Calculations on the gas-phase silylation Ni(EtCp)2 + SiH4 → Ni(EtCp)(SiH3) + EtCpH (EtCpH: 1-ethylcyclopentadiene) with ωB97X-D3(BJ) yield a new Ni–Si bond length in the first product of 2.32 Å, a first-product Mayer bond order for the newly created Ni–Si bond of 0.93, a Hirshfeld atomic charge of nickel in product 1 of 0.19 e, a r(H–C) for the bond formed in the second product of 1.11 Å and a second-product Mayer bond order for the newly created H–C bond of 0.92.